formula, symmetry, case, functional, adsorption energy of the undissociated H2 molecule with the r²SCAN meta-GGA [eV]
tetragonal ScInS3(001) slab, #141, -, DFT-r2SCAN, -0.14
tetragonal NiTaO4(100) slab, #109, -, DFT-r2SCAN, -0.17
orthorhombic CaBi2Ta2O9(100) slab, -, -, DFT-r2SCAN, -0.08
triclinic Zr7N8(-212) slab, #2, -, DFT-r2SCAN, -0.13
orthorhombic BaGe5(001) slab, #74, -, DFT-r2SCAN, -0.05
cubic BaTaO3(100) slab, #221, -, DFT-r2SCAN, -0.23
Aurivillius-phase SrBi2Ta2O9, Cmc21, (100) surface, DFT-r2SCAN, -0.09
orthorhombic YMg4Ga2(131) slab, #65, -, DFT-r2SCAN, -0.19